Relaxed structures from a DFT study of SiH2 adsorbed on Ru/Si-terminated CsCl-type RuSi(110) precovered with 15.4 F per nm²

They can include metastable forms and reference structures, such as a clean host or a free molecule. Learned potentials proposed many of the starting structures, and made any amorphous part.

A slab (F15H2Ru32Si33), relaxed in rev-vdW-DF2 with the first 32 atoms held:
82
Lattice="10.1525 0 0 -3.3842 9.5719 0 0 0 22.5" pbc="T T F"
Ru 0.846 1.196 6
Si 3.384 1.196 6
Ru 5.922 1.196 6
Si 8.46 1.196 6
Si 0 3.59 6
Ru 2.538 3.59 6
Si 5.076 3.59 6
Ru 7.614 3.59 6
Ru -0.846 5.982 6
Si 1.692 5.982 6
Ru 4.23 5.982 6
Si 6.768 5.982 6
Si -1.692 8.375 6
Ru 0.846 8.375 6
Si 3.384 8.375 6
Ru 5.922 8.375 6
Si 0 0 8.072
Ru 2.538 0 8.072
Si 5.076 0 8.072
Ru 7.614 0 8.072
Ru -0.846 2.393 8.072
Si 1.692 2.393 8.072
Ru 4.23 2.393 8.072
Si 6.768 2.393 8.072
Si -1.692 4.786 8.072
Ru 0.846 4.786 8.072
Si 3.384 4.786 8.072
Ru 5.922 4.786 8.072
Ru -2.538 7.179 8.072
Si 0 7.179 8.072
Ru 2.538 7.179 8.072
Si 5.076 7.179 8.072
Ru 2.519 3.521 10.005
Ru 7.63 3.611 10.05
Ru 4.233 5.962 9.991
Ru 0.833 8.384 10.044
Ru 5.95 8.351 10.05
Ru 0.899 1.1 10.119
Ru 5.942 1.241 10.059
Si 8.496 1.204 10.126
Ru -0.857 6.049 10.139
Si 1.794 5.955 10.129
Si 3.441 1.137 10.175
Si 4.969 3.586 10.219
Si -0.046 3.691 10.188
Si -1.725 8.347 10.18
Si 3.37 8.35 10.203
Si 6.763 5.965 10.301
Ru 7.599 0.034 11.967
Ru -0.779 2.406 11.995
Si 1.693 2.452 12.009
Si 6.636 2.508 12.046
Ru 1.029 4.822 11.984
Ru 2.442 7.218 12.005
Ru 5.83 4.741 12.091
Si -0.109 7.225 12.14
Ru 4.076 2.357 12.189
Si 6.71 9.571 12.218
Ru -0.922 9.497 12.297
Ru 7.392 7.187 12.448
F 4.263 6.284 13.326
F -1.227 4.154 13.543
F 7.182 2.051 13.557
F 0.22 6.35 13.589
F 9.826 0.872 13.69
Si 5.533 7.256 13.853
F 2.257 4.824 13.973
Si 7.912 5.397 13.968
F 1.855 8.495 14.034
F 4.613 8.615 14.04
Si 4.016 0.027 14.129
F 4.942 1.399 14.111
Si 3.247 3.516 14.135
F 6.56 4.486 14.26
Si -1.8 8.402 14.323
F 2.288 2.523 14.974
F 4.275 4.023 15.237
H -0.833 7.658 15.153
H -2.656 9.147 15.281
F 5.652 6.824 15.385
F -1.766 5.585 15.482
F 3.716 0.076 15.704

A slab (F15H2Ru32Si33), relaxed in rev-vdW-DF2 with the first 32 atoms held:
82
Lattice="10.1525 0 0 -3.3842 9.5719 0 0 0 22.5" pbc="T T F"
Ru 0.846 1.196 6
Si 3.384 1.196 6
Ru 5.922 1.196 6
Si 8.46 1.196 6
Si 0 3.59 6
Ru 2.538 3.59 6
Si 5.076 3.59 6
Ru 7.614 3.59 6
Ru -0.846 5.982 6
Si 1.692 5.982 6
Ru 4.23 5.982 6
Si 6.768 5.982 6
Si -1.692 8.375 6
Ru 0.846 8.375 6
Si 3.384 8.375 6
Ru 5.922 8.375 6
Si 0 0 8.072
Ru 2.538 0 8.072
Si 5.076 0 8.072
Ru 7.614 0 8.072
Ru -0.846 2.393 8.072
Si 1.692 2.393 8.072
Ru 4.23 2.393 8.072
Si 6.768 2.393 8.072
Si -1.692 4.786 8.072
Ru 0.846 4.786 8.072
Si 3.384 4.786 8.072
Ru 5.922 4.786 8.072
Ru -2.538 7.179 8.072
Si 0 7.179 8.072
Ru 2.538 7.179 8.072
Si 5.076 7.179 8.072
Ru 0.844 1.211 10.021
Ru 2.543 3.555 10.017
Ru 4.25 5.999 9.991
Si 8.448 1.163 10.145
Ru 5.931 1.258 10.066
Ru 7.63 3.584 10.093
Si 1.737 5.911 10.089
Ru -0.862 6.041 10.101
Si -1.727 8.345 10.145
Ru 0.867 8.367 10.082
Ru 5.979 8.388 10.084
Si 3.467 1.178 10.162
Si -0.069 3.614 10.168
Si 4.995 3.658 10.204
Si 3.362 8.345 10.207
Si 6.795 5.99 10.3
Ru 2.572 6.978 11.933
Ru -0.781 2.273 12.01
Si 1.671 2.43 12.022
Ru 0.85 4.799 11.975
Ru 4.141 9.545 12.014
Si 6.483 2.585 12.089
Ru 5.863 4.846 12.091
Ru -0.969 9.563 12.063
Si 0.004 7.291 12.171
Si 6.74 9.504 12.207
Ru 4.09 2.425 12.269
Ru 7.571 7.2 12.478
F 7.525 2.337 13.403
F 4.482 6.228 13.376
F 0.872 7.22 13.634
F 2.402 9.481 13.65
F 9.816 0.808 13.68
F -0.828 4.513 13.687
F 2.274 4.93 13.802
Si 5.721 7.253 13.908
F 4.721 8.552 14.041
Si 4.801 1.161 14.105
Si 3.237 3.603 14.146
Si 8.096 5.549 14.09
F 6.83 4.531 14.32
Si -1.555 8.628 14.296
F 2.163 2.781 15.026
F 3.715 0.415 15.057
F 5.702 1.839 15.242
F 4.212 4.25 15.23
H -0.644 7.854 15.15
H -2.467 9.346 15.223
F 5.837 6.868 15.449
F -1.653 5.83 15.607

A slab (F15Ru32Si32), relaxed in rev-vdW-DF2 with the first 32 atoms held:
79
Lattice="10.1525 0 0 -3.3842 9.5719 0 0 0 22.5" pbc="T T F"
Ru 0.846 1.196 6
Si 3.384 1.196 6
Ru 5.922 1.196 6
Si 8.46 1.196 6
Si 0 3.59 6
Ru 2.538 3.59 6
Si 5.076 3.59 6
Ru 7.614 3.59 6
Ru -0.846 5.982 6
Si 1.692 5.982 6
Ru 4.23 5.982 6
Si 6.768 5.982 6
Si -1.692 8.375 6
Ru 0.846 8.375 6
Si 3.384 8.375 6
Ru 5.922 8.375 6
Si 0 0 8.072
Ru 2.538 0 8.072
Si 5.076 0 8.072
Ru 7.614 0 8.072
Ru -0.846 2.393 8.072
Si 1.692 2.393 8.072
Ru 4.23 2.393 8.072
Si 6.768 2.393 8.072
Si -1.692 4.786 8.072
Ru 0.846 4.786 8.072
Si 3.384 4.786 8.072
Ru 5.922 4.786 8.072
Ru -2.538 7.179 8.072
Si 0 7.179 8.072
Ru 2.538 7.179 8.072
Si 5.076 7.179 8.072
Ru 0.878 1.211 10.019
Ru 2.54 3.57 10.01
Ru 4.231 6.004 10.006
Ru 5.957 8.414 10.05
Ru 5.924 1.234 10.052
Ru 7.628 3.554 10.097
Si 1.722 5.915 10.104
Ru -0.853 6.015 10.063
Ru 0.857 8.346 10.058
Si -1.709 8.382 10.145
Si 3.449 1.156 10.165
Si 8.467 1.166 10.155
Si -0.076 3.602 10.2
Si 5.004 3.647 10.208
Si 6.79 5.978 10.274
Si 3.365 8.355 10.264
Si 1.676 2.498 12.011
Ru 0.854 4.788 12.008
Ru 2.488 6.99 11.979
Ru 7.54 0.048 12.052
Ru 2.5 0.072 12.061
Ru -0.735 2.22 12.062
Si 6.516 2.536 12.142
Ru 5.885 4.811 12.075
Ru 4.099 2.419 12.247
Ru 7.559 7.169 12.243
Si -0.139 7.297 12.183
Si -3.307 9.457 12.284
F 4.598 6.237 13.373
F 7.497 2.357 13.52
F 0.667 7.209 13.664
F 2.341 9.418 13.668
F -0.016 0.599 13.825
F -0.67 4.722 13.76
F 2.386 4.959 13.813
Si 5.817 7.308 13.84
Si 4.559 0.974 14.001
F 4.747 8.575 13.961
Si 3.366 3.636 14.147
Si -1.906 5.802 14.056
F 3.251 0.022 14.316
F 7.085 4.725 14.445
F 2.335 2.817 15.076
F 4.404 4.275 15.174
F -1.427 6.418 15.44
F 5.978 7.027 15.396
F 5.018 1.431 15.458
